crystal, case, theory, remark, shortest bond from adsorbate C to surface Ti [Å], largest change in C-C bond length on adsorption [Å]
"3-hexyne adsorbed on TiN(111), with a full layer of O in the places of the next N", "coverage 0.68 per nm², intact", r²SCAN+rVV10, an idealized termination; a bond of the surface opens, 2.35, 0.020